Simulation summary

With r2SCAN+U+rVV10, we obtain for Cu3 Mn1 O12 Tc4 [Im-3, no. 204] a volume of 10.4 Å³ per atom.
With r2SCAN+rVV10, we obtain for O7 Sb2 Sn1 [Pnna, no. 52] a volume of 11.6 Å³ per atom.
Calculations on In2TeSe [P-6m2] with HSE yield a calculated band gap of 0.70 eV.
With r2SCAN+U, we obtain for Co1 Mn2 O4 Zn1 [I-42m, no. 121] a density of 4.94 g/cm³ and an energy above competing phases of 29 meV/atom.
Calculations on magnesium fluoride [P-31m, no. 162] (NM calculation) with r2SCAN+rVV10 yield a calculated least direct gap of 8.08 eV. Experimentally, MgF2 (P42/mnm) has a band gap of 12.2 eV.
With r²SCAN, we obtain for Al3 Co2 Pd3 Zn1 [I4mm, no. 107] (remark: the magnetic order is undecided) a largest atomic moment of 1.92 μB, a magnetisation of 0.33 T, a size of the spin polarisation at Fermi level of 40 % and a lead of parallel spins over the best other order of 1 meV per magnetic atom.
With r2SCAN+U, by a search for non-collinear orders, we obtain for MgMn3O4 [P-43m] a net moment with spins free to turn of 0.00 μB per formula unit.
With r²SCAN, we obtain for K3CoSn4 [Pmmn] a calculated band gap of 0.56 eV.
With r2SCAN+rVV10, we obtain for Co2 Fe3 Rh1 [P-3m1, no. 164] an energy of formation of -0.19 eV per atom.
Calculations on Au2 Si1 Ti1 [Pmmn, no. 59] with r²SCAN yield a density of 12.00 g/cm³, an energy above competing phases of 16 meV/atom, a cohesive energy of 4.43 eV/atom and a states at Fermi level of 0.33 per eV per atom.
Calculations on Cl4 Mn3 Te2 [Pnnm, no. 58] with HSE06+D3 yield a volume of 23.8 Å³ per atom.
With r²SCAN, we obtain for F6 H1 Li1 Ti1 [P1, no. 1] a volume of 11.6 Å³ per atom.
Calculations on Be1 Mg1 Te2 [P3, no. 143] with r2SCAN+rVV10 yield a density of 4.33 g/cm³, an energy above competing phases of 44 meV/atom and a cohesive energy of 3.38 eV/atom.
Calculations on Cu2 O4 Pb1 Pt1 [I4mm, no. 107] with r2SCAN+U yield a volume of 17.7 Å³ per atom.
Calculations on Be1 C1 Mg1 [P4/nmm, no. 129] with r²SCAN yield a density of 2.77 g/cm³ and a cohesive energy of 4.33 eV/atom.
Calculations on ZnRh2O5 [Cc] with r²SCAN yield a volume of 10.3 Å³ per atom.